Computed values

RPBE//r2SCAN+rVV10 predicts that the etch step *RuO3 + *Cl → RuO3Cl(g) (the Ru is an adatom, and takes Cl from the terrace) on (0001) surface of ruthenium carrying 6.0 Cl per nm² on the terrace (1.01 nm² cell) (remark: not checked against measurements; the open-shell product is less sure) has an energy change of reaction through to fully separated products of 2.84 eV and a product desorption energy, starting from its lowest-energy adsorption mode found of 2.73 eV. RPBE//rev-vdW-DF2 predicts that the reaction HfBr* → Hf* + Br* on Si-terminated HfSi(210) (axes b < c < a) (remark: this method puts whole depositions too far uphill) has a Δ$_{r}$E for separately adsorbed species of 0.96 eV.